{"formula": "V2Si4O13", "sg": "C2", "xc": "r²SCAN+U", "volume expansion upon Li insertion [%]": -5.5, "average Li intercalation voltage [V]": 3.03, "decomposition energy after filling with lithium (negative if stable) [meV per atom]": 55, "lithium atoms accommodated per host formula unit": 2, "average binding energy E_b of Li inserted into the lattice voids [eV]": 3.03}
{"formula": "K2VO(P2O7)", "sg": "P4bm", "xc": "r²SCAN+U", "volume expansion upon Li insertion [%]": 2.5, "average Li intercalation voltage [V]": 1.09, "decomposition energy after filling with lithium (negative if stable) [meV per atom]": 134, "lithium atoms accommodated per host formula unit": 1, "average binding energy E_b of Li inserted into the lattice voids [eV]": 1.09}